DFT results

Task: estimate the RPBE on r²SCAN+rVV10 geometries result for a shorted FeCAP made of (001)-oriented Pca21 Hf0.5Zr0.5O2 and (111)-oriented, titanium-terminated TiN electrodes (8 cation planes thick, ordered alloy, rock-salt TiN strained to fit the film, abrupt single-domain model, polarization counted from cubic fluorite, with Ta in place of all the outermost cations and 1/2 O added for each outermost cation at its top interface, at the top electrode) (remark: the same calculation in r2SCAN+rVV10 missed its lab check; includes any change in the interface's bonding).
Answer: change in the electron barrier on polarization switching (pointing away from the electrode minus toward it) 0.15 eV

Task: estimate the RPBE on r²SCAN+rVV10 geometries result for a shorted capacitor of wurtzite Al0.67Sc0.33N (0001) between Ru(0001) electrodes (8 cation planes thick, ordered alloy with zigzag chains of the rarer cation, hcp Ru strained to fit the film, abrupt single-domain model, with 1/3 N added for each outermost cation at its top interface, at the top electrode) (remark: the same calculation in r2SCAN+rVV10 missed its lab check; includes any change in the interface's bonding).
Answer: change in the electron barrier on polarization switching (pointing away from the electrode minus toward it) 0.07 eV

Task: estimate the LDA on r²SCAN+rVV10 geometries result for a wurtzite-type Al0.67Sc0.33N(0001) capacitor with Ti-terminated TiN(111) electrodes at zero bias (8 cation planes thick, ordered alloy with zigzag chains of the rarer cation, rock-salt TiN strained to fit the film, single domain, with 1/3 F added for each outermost cation at its top interface, at the top electrode) (remark: the same calculation in r2SCAN+rVV10 missed its lab check; the electrode is strained by up to 5.6%; an interface reacted; a band edge is near the Fermi level in r2SCAN+rVV10, so carriers may spill into the film; includes any change in the interface's bonding).
Answer: change in the electron barrier on polarization switching (pointing away from the electrode minus toward it) -0.88 eV

Task: estimate the PBEsol with a finer k-mesh on r²SCAN+rVV10 geometries result for a shorted FeCAP made of (001)-oriented Pca21 HfO2 and (111)-oriented, titanium-terminated TiC electrodes (8 cation layers, rock-salt TiC strained to match the film, abrupt interfaces, single domain, polarization referenced to cubic fluorite) (remark: the same calculation in r2SCAN+rVV10 missed its lab check; includes any change in the interface's bonding).
Answer: change in the electron barrier on polarization switching (pointing away from the electrode minus toward it) 0.45 eV

Q: What does PBEsol with a finer k-mesh on r²SCAN+rVV10 geometries give for a shorted MIM capacitor with a wurtzite Al0.67Sc0.33N(0001) dielectric and Mo(110) electrodes (8 cation planes thick, ordered alloy with zigzag chains of the rarer cation, bcc Mo strained to fit the film, single domain, with 1/3 O added for each outermost cation at its top interface, at the bottom electrode) (remark: the same calculation in r2SCAN+rVV10 missed its lab check; an interface reacted; includes any change in the interface's bonding)?
A: The change in the electron barrier on polarization switching (pointing away from the electrode minus toward it) is -0.38 eV.

Q: What does RPBE on r²SCAN+rVV10 geometries give for a shorted FeCAP made of (001)-oriented Pca21 Hf0.5Zr0.5O2 and (111)-oriented, tantalum-terminated TaN electrodes (8 cation planes thick, ordered alloy, rock-salt TaN strained to fit the film, abrupt single-domain model, polarization counted from cubic fluorite, with 1/2 O removed and 1/2 N added for each outermost cation at its top interface, at the top electrode) (remark: the same calculation in r2SCAN+rVV10 missed its lab check; an electrode reconstructed; a band edge is near the Fermi level in r2SCAN+rVV10, so carriers may spill into the film; electrons in the film probably pin an interface's barrier; includes any change in the interface's bonding)?
A: The change in the electron barrier on polarization switching (pointing away from the electrode minus toward it) is 1.05 eV.

Q: What does PBEsol with a finer k-mesh on r²SCAN+rVV10 geometries give for ferroelectric orthorhombic (Pca2_1) Hf0.5Zr0.5O2(111) sandwiched between short-circuited Rh(111) electrodes (6 cation planes thick, ordered alloy, fcc Rh strained to fit the film, abrupt single-domain model, polarization counted from cubic fluorite, with 1/2 O removed and 1/2 F added for each outermost cation at its top interface, at the top electrode) (remark: the same calculation in r2SCAN+rVV10 missed its lab check; includes any change in the interface's bonding)?
A: The change in the electron barrier on polarization switching (pointing away from the electrode minus toward it) is -0.22 eV.

Task: estimate the TASK on r²SCAN+rVV10 geometries result for the bottom W(110) / wurtzite Al0.67Sc0.33N (0001) / top Al(111) capacitor at short circuit (8 cation planes thick, ordered alloy with zigzag chains of the rarer cation, bcc W and fcc Al strained to fit the film, abrupt single-domain model, at the bottom electrode) (remark: the same calculation in r2SCAN+rVV10 missed its lab check; an electrode reconstructed; includes any change in the interface's bonding).
Answer: change in the electron barrier on polarization switching (pointing away from the electrode minus toward it) -0.61 eV

Task: estimate the LDA on r²SCAN+rVV10 geometries result for a shorted capacitor of polar (Pca21) Hf0.5Zr0.5O2 (001) between Si-ended CoSi2(001) electrodes (8 cation planes thick, ordered alloy, fluorite-type CoSi2 strained to fit the film, abrupt single-domain model, polarization counted from cubic fluorite, with 1/2 F added for each outermost cation at its top interface, at the top electrode) (remark: the same calculation in r2SCAN+rVV10 missed its lab check; the electrode is strained by up to 5.1%; an electrode reconstructed; includes any change in the interface's bonding).
Answer: change in the electron barrier on polarization switching (pointing away from the electrode minus toward it) -0.03 eV

Q: What does PBEsol with a finer k-mesh on r²SCAN+rVV10 geometries give for a shorted VN/PbTiO3/VN ferroelectric capacitor (tetragonal P4mm film, all layers (001)-oriented) (16 cation planes thick, ending in TiO2 below and PbO above, rock-salt VN strained to fit the film, abrupt single-domain model, at the bottom electrode) (remark: the same calculation in r2SCAN+rVV10 missed its lab check; the electrode is strained by up to 5.3%; sensitive to spin; carriers spilled into the film in r2SCAN+rVV10, so barriers and fields reflect a pinned band edge, not the interface; electrons in the film probably pin an interface's barrier; sensitive to the k-mesh; includes any change in the interface's bonding)?
A: The change in the electron barrier on polarization switching (pointing away from the electrode minus toward it) is 0.42 eV.

Task: estimate the RPBE on r²SCAN+rVV10 geometries result for ferroelectric orthorhombic (Pca2_1) Hf0.5Zr0.5O2(111) sandwiched between short-circuited Ir(111) electrodes (6 cation planes thick, ordered alloy, fcc Ir strained to fit the film, abrupt single-domain model, polarization counted from cubic fluorite, with 1 O removed for each outermost cation at its top interface, at the bottom electrode) (remark: the same calculation in r2SCAN+rVV10 missed its lab check; includes any change in the interface's bonding).
Answer: change in the electron barrier on polarization switching (pointing away from the electrode minus toward it) -0.19 eV

Task: estimate the RPBE on r²SCAN+rVV10 geometries result for a ferroelectric o-phase (Pca21) Hf0.5Zr0.5O2 (111) layer between two grounded Ru (0001) contacts (6 cation planes thick, ordered alloy, hcp Ru strained to fit the film, abrupt single-domain model, polarization counted from cubic fluorite, with W in place of the metal of the electrode's first plane at its top interface, at the bottom electrode) (remark: the same calculation in r2SCAN+rVV10 missed its lab check; includes any change in the interface's bonding).
Answer: change in the electron barrier on polarization switching (pointing away from the electrode minus toward it) -0.26 eV

Q: What does LDA on r²SCAN+rVV10 geometries give for a ferroelectric o-phase (Pca21) Hf0.5Zr0.5O2 (001) layer between two grounded Mo (110) contacts (bcc molybdenum constrained to the film's in-plane cell, ordered alloy 8 cationic layers thick held at -2% biaxial strain, one domain, sharp interfaces, polarization defined against the cubic fluorite parent) (remark: the same calculation in r2SCAN+rVV10 missed its lab check; includes any change in the interface's bonding)?
A: The change in the electron barrier on polarization switching (pointing away from the electrode minus toward it) is -0.24 eV.

Q: What does TASK on r²SCAN+rVV10 geometries give for a RuAl(110)/FE-Hf0.5Zr0.5O2(001) (Pca2_1)/RuAl(110) junction at zero bias (short circuit) (8 cation planes thick, ordered alloy, CsCl-type RuAl strained to fit the film, abrupt single-domain model, polarization counted from cubic fluorite, with 1 O removed for each outermost cation at its top interface, at the bottom electrode) (remark: the same calculation in r2SCAN+rVV10 missed its lab check; includes any change in the interface's bonding)?
A: The change in the electron barrier on polarization switching (pointing away from the electrode minus toward it) is -0.40 eV.

Q: What does LDA on r²SCAN+rVV10 geometries give for a ferroelectric o-phase (Pca21) ZrO2 (001) layer between two grounded Mo (110) contacts (8 cation planes thick, bcc Mo strained to fit the film, abrupt single-domain model, polarization counted from cubic fluorite, with 1/2 F added for each outermost cation at its top interface, at the bottom electrode) (remark: the same calculation in r2SCAN+rVV10 missed its lab check; includes any change in the interface's bonding)?
A: The change in the electron barrier on polarization switching (pointing away from the electrode minus toward it) is 0.00 eV.

Task: estimate the PBEsol on r²SCAN+rVV10 geometries result for a shorted MIM capacitor with a wurtzite ZnO(0001) dielectric and Cu(111) electrodes (8 cation layers thick, fcc Cu strained to match the film, abrupt interfaces, single domain) (remark: the same calculation in r2SCAN+rVV10 missed its lab check; sensitive to the k-mesh; a band edge is near the Fermi level in r2SCAN+rVV10, so carriers may spill into the film; includes any change in the interface's bonding).
Answer: change in the electron barrier on polarization switching (pointing away from the electrode minus toward it) -0.41 eV